Si$_4$GeC$_3$ (space group P-43m, #215), neutral Ge self-interstitial, supercell size: 32 atoms by PBEsol -> largest shift of a host atom 1.746 Å
ordered In$_{0.5}$GaAl$_{0.5}$O$_3$ (space group Cm, #8), neutral Li at an interstitial site, supercell size: 30 atoms by PBE -> largest shift of a host atom 0.390 Å
CdS (space group I-4m2), neutral S interstitial, under +2% of biaxial strain in the (001) plane, 32-atom cell by PBE -> largest shift of a host atom 1.093 Å
In$_2$Ga$_3$AlN$_6$ (space group Cm, #8), neutral Al self-interstitial, supercell size: 36 atoms by PBE -> largest shift of a host atom 1.026 Å
Mo$_2$SBr$_2$ (space group Cmcm, #63), neutral O at an interstitial site, supercell size: 30 atoms by r2SCAN+D3(BJ) -> largest shift of a host atom 1.013 Å
Zn3SSe2 (space group P3m1), neutral S interstitial, 24-atom cell by PBE -> largest shift of a host atom 1.018 Å
La3CuGeSe7 (space group P63), neutral Ge-on-Se antisite (site 2 of 3), 24-atom cell by PBE -> largest shift of a host atom 0.112 Å
t-hafnium oxide, neutral Hf self-interstitial, 24-atom supercell at +2.25% (001) epitaxial strain by LDA -> largest shift of a host atom 0.195 Å
hafnium silicate (HfSiO$_4$) (space group F-43m, #216), neutral vacancy on the O sublattice, supercell size: 24 atoms by PBE -> largest shift of a host atom 0.306 Å
KLaTe$_2$ (space group R-3m, #166), neutral K self-interstitial, supercell size: 28 atoms by PBE -> largest shift of a host atom 0.476 Å
VNbC2 (space group R-3m), neutral O interstitial, 28-atom cell by r²SCAN -> largest shift of a host atom 0.358 Å
Ga$_2$S$_2$Te (space group I4$_1$md, #109), neutral Ga self-interstitial, supercell size: 30 atoms by PBEsol -> largest shift of a host atom 0.703 Å
Ba2ZrSnO6 (space group P4/mmm), neutral Zr interstitial, 30-atom cell by PBEsol -> largest shift of a host atom 1.060 Å
ordered ZnS$_{0.5}$Se$_{0.5}$ (space group P-4m2, #115), neutral Zn self-interstitial, supercell size: 32 atoms by PBE -> largest shift of a host atom 0.123 Å
w-boron nitride (space group P6$_3$mc, #186), neutral B self-interstitial, supercell size: 36 atoms by PBEsol -> largest shift of a host atom 0.794 Å
Ge$_2$Sc$_2$Te$_5$ (space group P-3m1, #164), neutral Cu at an interstitial site, supercell size: 36 atoms by rev-vdW-DF2 -> largest shift of a host atom 0.073 Å
Si$_2$CGe (space group P-4m2, #115), neutral Li at an interstitial site, supercell size: 32 atoms by PBEsol -> largest shift of a host atom 0.083 Å
enargite-type copper thiophosphate, neutral P self-interstitial, supercell size: 32 atoms by PBE -> largest shift of a host atom 0.988 Å
Hf$_4$TiCN$_4$ (space group Cm, #8), neutral C self-interstitial, supercell size: 30 atoms by PBE -> largest shift of a host atom 1.288 Å
Ag$_3$Cu$_5$O$_4$ (space group Cm, #8), neutral vacancy on the O sublattice (next to 2 Cu), supercell size: 24 atoms by PBEsol -> largest shift of a host atom 0.474 Å
ordered In$_{0.6}$Ga$_{0.4}$Sb$_{0.4}$As$_{0.6}$ (space group Cm, #8), neutral H at an interstitial site, supercell size: 30 atoms by PBE -> largest shift of a host atom 0.514 Å
ZrTa$_2$C$_3$ (space group P-3m1, #164), neutral H at an interstitial site, supercell size: 36 atoms by r²SCAN -> largest shift of a host atom 0.108 Å
NaGa$_4$ (space group I4/mmm, #139), neutral B at an interstitial site, supercell size: 25 atoms by PBEsol -> largest shift of a host atom 0.552 Å
WMoC (space group P3m1), neutral W interstitial, 27-atom cell by PBEsol -> largest shift of a host atom 2.177 Å